r2SCAN gives GeNbNi (space group Pnma) an average frequency weighted by the Nb partial VDOS of 173 1/cm, an average frequency weighted by the Ni partial VDOS of 196 1/cm and an average frequency weighted by the Ge partial VDOS of 214 1/cm.
HSE06 with spin–orbit coupling gives electrons in Sr2ZnSbP (space group Cmc21) a peak thermoelectric power factor per relaxation time at 300 K of 6.2 ×10¹⁰ W/(m K² s), a peak thermoelectric power factor per relaxation time at 600 K of 12 ×10¹⁰ W/(m K² s) and a peak thermoelectric power factor per relaxation time at 900 K of 18 ×10¹⁰ W/(m K² s).
HSE06 with spin–orbit coupling gives electrons in Cu3PS4 (space group I-42m) a Seebeck coefficient at 600 K and a carrier concentration of 1e+18 cm⁻³ of -607 μV K⁻¹, a Seebeck coefficient at 600 K and a carrier concentration of 1e+19 cm⁻³ of -410 μV K⁻¹, a Seebeck coefficient at 600 K and a carrier concentration of 1e+20 cm⁻³ of -223 μV K⁻¹ and a Seebeck coefficient at 600 K and a carrier concentration of 1e+21 cm⁻³ of -100 μV K⁻¹.
r2SCAN gives AsPRu (space group Pmn21) an elastic constant C11 of 296 GPa, an elastic constant C12 of 119 GPa, an elastic constant C13 of 42.6 GPa, an elastic constant C22 of 363 GPa, an elastic constant C23 of 110 GPa and an elastic constant C33 of 446 GPa.
HSE06 with spin–orbit coupling predicts that p-type transport in ordered Ba0.5Sr0.5Te (space group R-3m) has a Seebeck coefficient at 600 K and a carrier concentration of 1e+18 cm⁻³ of 560 μV K⁻¹, a Seebeck coefficient at 600 K and a carrier concentration of 1e+19 cm⁻³ of 363 μV K⁻¹, a Seebeck coefficient at 600 K and a carrier concentration of 1e+20 cm⁻³ of 180 μV K⁻¹ and a Seebeck coefficient at 600 K and a carrier concentration of 1e+21 cm⁻³ of 61 μV K⁻¹.
r2SCAN and r2SCAN+rVV10 gives chalcopyrite InAlAs2 (space group I-42d) a highest linear electro-optical (Pockels) coefficient of 2.38 pm/V, a maximum n³r of 73.2 pm/V and a maximum electro-optic figure of merit n³r/ε (ε along the field) of 5.96 pm/V.
r2SCAN gives Nb3O7F (space group Cm) a closest Nb–O contact distance of 1.78 Å and a closest Nb–F contact distance of 2.12 Å.
HSE06 with spin–orbit coupling gives Au2GeSe4Sr (space group I222) an intrinsic Seebeck coefficient at 600 K with DOS scattering of -26 μV K⁻¹ and an intrinsic Seebeck coefficient at 900 K with DOS scattering of 51 μV K⁻¹.